First-principles data

Within DFT (PBEsol), the band of the Ge-H stretch of GeH bonded to Ge and two Si (one mode per cell) at the reacting site after the step Si-H* + MoO2Cl2 → Si-MoO2Cl* + HCl on Si0.5Ge0.5(100)-(2×1), with one H on each dimer atom (1.2 nm² cell) (remark: one random arrangement of the alloy; the product may have lower forms) is found to have a mean length of the stretching bonds of 1.544 Å.

Cleavage through a sheet of interstitial H in the (111) plane of Ir (iridium) (Fm-3m) (Γ_H = 3.91 nm⁻² (1 per 4 primitive 2D cells), cell charge q = 0, cleaved between atomic planes spaced by 2.22 Å) was studied in r2SCAN meta-GGA, where its traction (at a rigid opening of 0.25 Å) equals 32.5 GPa, its traction (at a rigid opening of 0.41 Å) equals 36.3 GPa, its traction (at a rigid opening of 0.45 Å) equals 36.2 GPa, its traction (at a rigid opening of 0.65 Å) equals 32.3 GPa, its traction (at a rigid opening of 0.9 Å) equals 24.4 GPa and its traction (at a rigid opening of 1.4 Å) equals 11.6 GPa.

Within optB86b-vdW, the AbA CbC configuration of the heterobilayer formed by H-WSTe (bottom-up atomic sequence Te/W/S) over WSe2 (stacking order: bottom → top, anions: uppercase, in-plane lattices: strained to match) (remark: not checked against measurements) is found to have an electrostatic potential step (vacuum above minus below) of -1284.7 mV, an interlayer shear mode of rigid layers of 7.3 cm-1 and an interlayer breathing mode of rigid layers of 22.8 cm-1.

the ethanol/Ta(110) adsorption system with a clean substrate surface (molecularly adsorbed at 0.81 per nm²) was studied in vdW-DF2 (remark: at best metastable, as a reacted form is lower in r2SCAN+rVV10), where its shortest bond from adsorbate O to surface Ta equals 2.50 Å.

Within rev-vdW-DF2, a single Co adatom on bare TiN(111), ending in Ti (remark: the program warned about an electronic state; functionals disagree on its spin) is found to have a distance to the nearest Ti atom (at its lowest site) of 2.36 Å, a height above the clean surface's outermost atom (at its lowest site) of 1.71 Å, a Bader charge (at its lowest site) of -0.88 e and a magnitude of its Hirshfeld spin moment (at its lowest site) of 0.49 μB.

Within PBE0-D3(BJ)//ωB97X-D3(BJ), the dipolar dissociation (DD) channel e⁻ + SnF(NH2) → [NH2]⁻ + [SnF]⁺ + e⁻ (gas phase) (remark: not checked against measurements) is found to have a thermochemical threshold energy at 0 K of 10.00 eV.

Within HISS, a dangling bond on a Si atom with two Si-Ge bonds and one Si-Si bond near the interface of a HfO2/SiO2 gate stack on Si0.75Ge0.25(001) pseudomorphically strained to Si (0.6 Å into the Si0.75Ge0.25 from interface 4, the lower (001) face of Si0.75Ge0.25 against SiO2, total charge 0, reaction: Si• + H2 → Si-H + H) (remark: one path at one site in one model; the released atom ends up bonded, not free; an end point may not be fully relaxed; more than one step, with one saddle converged; the path dips below its end; the same calculation in HSE06 missed its lab check) is found to have a reverse barrier of 0.39 eV.

the reactant complex of the gas-phase oxidative addition Ru(CO)3 + N2H4 → Ru(NH2)2(CO)3 (singlet) was studied in r²SCAN-D4//ωB97X-D3(BJ) (remark: not checked against measurements), where its enthalpy at 298 K relative to the separated reactants equals -154.9 kJ/mol.

A Cl atom (in BCl; bonded to B) of reacted BCl3 (split into BCl (on Mo) and 2 × Cl (on Mo)) on bare Mo(110) surface (surface coverage 0.89 nm⁻²) was studied in PBEsol ΔSCF on r²SCAN+rVV10 geometries (remark: its lab check passed, but had no case like this; other products may be lower), where its core-level Cl 2p3/2 binding energy (from the Fermi level, calibrated to one measured line) equals 198.67 eV.

Bi on Si's site in β-Si3N4 (P63/m) (in its lowest form at each charge) was studied in r2SCAN meta-GGA (remark: not checked against measurements), where its relaxation volume (charge -2, Fermi level at the valence band top) equals 12.0 Å³ and its relaxation volume (charge -2, Fermi level at the conduction band bottom) equals 7.4 Å³.

Within r2SCAN meta-GGA, a Zn atom (bonded to 4 O; 2.78 Å from the defect) at interstitial H (charge -1; as a hydroxyl; nearest metals Ga at 2.4 Å, Zn at 2.8 Å, In at 2.9 Å, Ga at 3.0 Å and Ga at 3.2 Å) in amorphous InGaZnO4 of low density (5.24 g/cm³) (remark: not checked against measurements; a learned potential made the glass; it may ionize in a larger cell; metals trap two of the electrons, and in HSE06 such forms are almost never as stable as charge +1; includes a lasting rearrangement of the glass; without the cell's charged background, about 0.2 eV higher per unit of positive charge; with the core hole its sign may differ) is found to have an initial-state Zn 1s binding-energy shift (relative to its element's mean in the defect-free film) of 0.10 eV and an initial-state Zn 1s binding-energy shift (relative to the same atom without the defect) of -0.30 eV.

loss of one H atom from adsorbed CNH to the surface, forming CN* and H*, on Si-terminated TaSi2(10-12) was studied in RPBE//rev-vdW-DF2 (remark: not checked against measurements; the surface itself rearranges), where its reaction energy (each species adsorbed separately) equals 0.32 eV.

Reacted RuO4 (split into O3Ru (on Si and Ti) and O (on Si and Ti)) on TiSi2(001) (Strukturbericht C54, clean surface) (surface coverage 0.64 nm⁻²) was studied in r²SCAN on r²SCAN+rVV10 geometries (remark: the thin slab distorts; the surface is metastable, as it has a lower form; other products may be lower), where its work function with the adsorbate equals 4.39 eV.

An In atom (bonded to 5 O; 3.14 Å from the defect) at interstitial H (charge -1; as a hydroxyl; nearest metals In at 2.4 Å, In at 2.6 Å, In at 2.6 Å, In at 2.9 Å and In at 3.0 Å) in amorphous indium zinc oxide with an atomic In:Zn ratio of 5:1 was studied in r2SCAN meta-GGA (remark: not checked against measurements; a learned potential made the glass; it may ionize in a larger cell; metals trap two of the electrons, and in HSE06 such forms are almost never as stable as charge +1; includes a lasting rearrangement of the glass; without the cell's charged background, about 0.2 eV higher per unit of positive charge; with the core hole its sign may differ), where its initial-state In 1s binding-energy shift (relative to its element's mean in the defect-free film) equals 0.09 eV and its initial-state In 1s binding-energy shift (relative to the same atom without the defect) equals 0.17 eV.

Within PBE0-D3(BJ) on r²SCAN+rVV10 geometries, the reaction Si-C + H2O → Si-OH + H-C of one molecule with one Si-C bond in amorphous SiOC (9 at.% C, no H, modeled as Si42C10O64) (local geometry of one 1.94 Å bond selected for an energetically low transition state: target Si linked to 3 O and 1 C, outgoing C to 4 Si with back bonds at 106°, 110° and 114° to the reacting bond) (remark: the same calculation in r2SCAN+rVV10 missed its lab check on reaction energies; the glass is a bond-switching model) is found to have a reaction energy (from the free gas and the empty glass, negative if favourable) of -1.33 eV.

Pt(MeCp)Me3 adsorbed on bare Ge(100), with buckled dimers (p(2×2)) (coverage 0.78 per nm², intact) was studied in r²SCAN+rVV10 (remark: this method missed its lab check; partly dissociated, with a bond stretched by over 18%; at best metastable, as a reacted form is lower in r2SCAN+rVV10), where its adsorption energy (negative if bound) equals -1.70 eV.

Within ωB97M-V//PBE0-D3(BJ), the gas-phase reaction [CaCl2]2 → 2 CaCl2 (remark: not checked against measurements) is found to have a dissociation enthalpy at 298 K of 217.6 kJ/mol, a Gibbs energy of reaction at 298 K and 1 bar of 169 kJ/mol, a Gibbs energy of reaction at 500 K and 1 bar of 138 kJ/mol and a Gibbs energy of reaction at 700 K and 1 bar of 108 kJ/mol.

Within HSE06 hybrid DFT, an Os dopant on a Zr site (Os_Zr) in monoclinic zirconium dioxide (ground-state structure at each charge state q) (remark: the supercell may bias an open shell's anisotropy; not checked against measurements) is found to have a lowest principal value of the elastic dipole (positive if it expands the crystal) (charge -1, Fermi level at the valence band top) of -5.9 eV, a middle principal value of the elastic dipole (positive if it expands the crystal) (charge -1, Fermi level at the valence band top) of -1.6 eV and a highest principal value of the elastic dipole (positive if it expands the crystal) (charge -1, Fermi level at the valence band top) of 3.5 eV.

Within DD-r²SCAN, F on O's site next to a vacancy of O in monoclinic HfO2 (P21/c) (in its lowest form at each charge) (remark: not checked against measurements) is found to have a lowest principal value of the elastic dipole (positive if it expands the crystal) (charge -1, Fermi level at the valence band top) of -1.9 eV, a middle principal value of the elastic dipole (positive if it expands the crystal) (charge -1, Fermi level at the valence band top) of -0.6 eV and a highest principal value of the elastic dipole (positive if it expands the crystal) (charge -1, Fermi level at the valence band top) of 8.2 eV.

Within r²SCAN+rVV10, the P21/c monoclinic phase of HfO2 with Dy dopants at 6.25% of cation sites and charge-neutralizing O vacancies at 1.56% of sites (fully relaxed, single Hf30Dy2O63 SQS) is found to have a mean Born effective charge of Dy of 3.90 e, a mean Born effective charge of Hf of 5.10 e and a mean Born effective charge of O of -2.55 e.

Al(acac)* → Al* + acac* on the Ru(10-11) surface (acac: acetylacetonate) was studied in optB88-vdW//rev-vdW-DF2 (remark: this method puts whole depositions too far uphill), where its reaction energy (each species adsorbed separately) equals 0.31 eV.

the reaction Ti(N(CH3)2)3(Cp)* → Ti(cyclo[CCHCHCHCH])(N(CH3)2)3* + H* on Al-terminated Al3Ti(110) was studied in harmonic transition-state theory on optB88-vdW//rev-vdW-DF2 (remark: the same calculation in rev-vdW-DF2 missed its lab check on barriers), where its log10 of the forward rate constant in s⁻¹ (200 °C) equals 1.5, its log10 of the forward rate constant in s⁻¹ (300 °C) equals 3.4, its log10 of the forward rate constant in s⁻¹ (400 °C) equals 4.8, its log10 of the backward rate constant in s⁻¹ (300 °C, per site at unit coverages) equals 2.5 and its log10 of the reaction probability per collision from the gas (300 °C) equals -6.8.

NbAl3 (niobium trialuminide) (I4/mmm) (D0₂₂ phase) was studied in RPBE, where its lattice constant a equals 3.874 Å and its lattice constant c equals 8.680 Å.

Within rev-vdW-DF2//r²SCAN+rVV10, dicarbonyl(methylcyclopentadienyl)(nitrosyl)molybdenum adsorbed on a full inhibitor layer of (dimethylamino)trimethylsilane (bound by SiMe3(NMe2) → SiC5H14N* + ½ H2; 2.0 per nm²) on pristine W(110) (lateral cell area: 1.48 nm²) (remark: not checked against measurements) is found to have a molecular adsorption energy (negative if bound) of -0.52 eV.

Li3Zn2Sn4 (P63/mmc) (r2SCAN lattice parameters and atomic positions) was studied in LAK + Boltzmann transport with a constant mean free path (remark: the same calculation in r2SCAN missed its lab check), where its apparent carrier density from the size of the mean Hall coefficient at 295 K equals 0.511 ×10²² cm⁻³ and its Hall mobility at 295 K per nm of mean free path equals 3.83 cm²/(V s).

Within CCSD(T)//ωB97X-D3(BJ), the reaction Ru(CO)(PF3)(g) + e⁻ → Ru(CO)⁻(g) + PF3(g) (remark: not checked against measurements; some of this molecule's thresholds have a large triples correction; a ground state's spin is unsure; spin-contaminated) is found to have a thermochemical threshold energy at 0 K of 0.56 eV.

Within ωB97M-V//ωB97X-D3(BJ), gaseous Co(NH2)2(CO)3 is found to have a ground-state spin multiplicity of 2.

Within ωB97M-V without VV10//ωB97X-D3(BJ), gaseous ZrCl(NMe2) (name: chloro(dimethylamido)zirconium) (remark: a ground state's spin is unsure) is found to have a dipole moment of 3.92 D.

The reaction Ru(CO)3(tmm·H)* + H2 → Ru(CO)2(tmm·H)(H2)* + CO on methylated amorphous SiO2 (a model of SiOCH), with 2.8 Si-CH3 and 1.4 OH per nm², carrying the product of O-H* + Ru(tmm)(CO)3 → O-Ru(CO)3(tmm·H)* (1.45 nm² cell, gas at 10 Pa) was studied in transition-state theory on ωB97M-V//r²SCAN+rVV10 (remark: not checked against measurements; a lower path may exist; one patch of a glass that a learned potential made; the precursor's own reaction is doubtful; the slab may have a lower form; with estimated vibrations), where its log10 of the rate constant of the reaction from the adsorbed state in s⁻¹ (250 °C) equals -4.8.

Rh on Si's site in 3C-SiC (F-43m) was studied in r2SCAN meta-GGA, where its distance from the Rh atom to its nearest neighbour, C (charge +1) equals 1.98 Å, its displacement of the Rh atom from the lattice site (charge +1) equals 0.01 Å, its distance from the Rh atom to its nearest neighbour, C (charge 0) equals 2.00 Å and its displacement of the Rh atom from the lattice site (charge 0) equals 0.01 Å.

Within LAK on r²SCAN geometries, a Ga atom (with a share of the trapped electrons; neighbours O at 1.83, 1.85 and 1.90 Å; nearest metal In at 2.64 Å; 2.47 Å from the defect) at an O vacancy holding one H (charge -1; as H on metal; the missing O was bonded to 2 In and 2 Zn; nearest metals Zn at 2.0 Å, In at 2.3 Å, In at 2.4 Å, Ga at 2.5 Å and Zn at 2.6 Å) in amorphous mixed oxide of indium, gallium and zinc in the atomic proportions 3:1:1 (remark: such values missed their lab check; a learned potential made the glass; it may ionize in a larger cell; metals trap two of the electrons, and in HSE06 such forms are almost never as stable as charge +1) is found to have a quadrupole coupling C_Q of ⁷¹Ga of 17.0 MHz and a field-gradient asymmetry η of 0.64.

Within DFT (PBEsol), rock-salt MgO with 4 Be for Mg in 16 formula units (one quasi-random cell, (001) film at +2% biaxial strain, space group P1, pseudocubic axes a ≤ b) (remark: the same calculation in PBEsol on the r2SCAN+rVV10 structure missed its lab check) is found to have an optical permittivity along a of 3.21, an optical permittivity along b of 3.22 and an optical permittivity along c of 3.17.